RPBE on rescaled rev-vdW-DF2 geometries predicts that Br in place of one Si atom 0.5 Å below the Si/Ti-terminated C54-TiSi2(131) surface (axes a < b < c, Br relaxes off the site) (remark: the same calculation in rev-vdW-DF2 missed its lab check on pure metals; metastable, as the impurity lies lower away from the site) has an E_f(Br_Si) vs. HBr(g) − 0.5 H2(g) and solid Si of 0.43 eV and a segregation energy E_seg with respect to the same type of site at a depth of 4.6 Å (negative if this site is favoured) of -1.97 eV.
BEEF-vdW on rescaled rev-vdW-DF2 geometries gives substitutional Nb at the Mo site 4.6 Å below the Mo/Si-terminated (110) surface of tetragonal MoSi2 (remark: the same calculation in rev-vdW-DF2 missed its lab check on pure metals) an E_f(Nb_Mo) with respect to solid Nb and Mo of 0.22 eV.